Calculated properties

r²SCAN gives NaCu3Mn4O12 (No. 204) a largest atomic magnetic moment of 2.39 μ_B, a net magnetization of 0.64 T, a magnitude of the spin polarisation of the Fermi-level density of states of 100 % and an energetic preference for ferromagnetism over the lowest-lying alternative ordering of 12 meV per magnetic atom.
r2SCAN+U gives Y11MnW12O48 (P2/m) (remark: the magnetic order is undecided) a largest atomic magnetic moment of 3.42 μ_B, a net magnetization of 0.10 T and an energetic preference for ferromagnetism over the lowest-lying alternative ordering of -3 meV per magnetic atom.